Simulation summary

Crystal & Case & Theory & Remark & IR intensity per cell with the field normal to the surface [km/mol] \\
\hline
OH-terminated α-cristobalite SiO$_2$(101) with 4.9 single Si-OH groups per nm² & band of the Si-O stretch of OH bonded to Si (mixed with the bend of OH bonded to Si; motion of the slab's own bonds; the higher in wavenumber of 2 such; one mode per cell) at the reacting site after the step O-Hf(C5H5)(NMe2)2* → O-HfH(C5H5)(NMe2)* + MeN=CH2 (earlier: HfCp(NMe2)3 binds at O-H and loses NMe2 as HNMe2), 1.6 nm² cell & rev-vdW-DF2 & not checked against measurements; the product may have lower forms & 2.9 \\
amorphous InGaZnO$_4$ surface model (OH coverage = 6.9 nm⁻²) & band of the scissor of SiH2 bonded to two O (mixed with the bend of OH bonded to Ga and In; one mode per cell) at the reacting site after the step O-SiH2(NEt2)* + H2O → O-SiH2(OH)* + HNEt2 (earlier: SiH2(NEt2)2 binds at O-H and loses NEt2 as HNEt2), 1.2 nm² cell & rev-vdW-DF2 & not checked against measurements; one small patch, and a learned potential made the glass; the product may have lower forms & 6.4 \\